r2SCAN meta-GGA predicts that AlInMgO4 in No. 160 (+1% axial strain in the [1-100] direction) has a theoretical direct band gap of 3.496 eV.